DFT results

trigonal Mg₃Sn₃S₂Se₄ (P3̄m1) was studied in GGA-PBEsol, where its bulk modulus equals 60 GPa.
Within r²SCAN, triclinic BeInAlSeS₃ (P1) is found to have a static permittivity of 8.5.
Within GGA-PBEsol, Ti3Ta6Mo2W (Immm) is found to have a density of states within about 0.4 eV of the Fermi level of 1.160 states/eV per atom, a shear modulus (Hill average) of 73.37 GPa, a Young's modulus (Hill average) of 195.4 GPa, a highest zone-centre vibration of the computed cell of 237.2 cm⁻¹, an energy of mixing from TiTa2Mo and TiTa2W in the Immm structure of 0.390 meV/atom and a Poisson's ratio (Hill average) of 0.332.
GeSi10C (P3m1) (-3% biaxial strain in the (0001) plane, other dimensions held) was studied in SOGGA, where its calculated band gap equals 0.00 eV.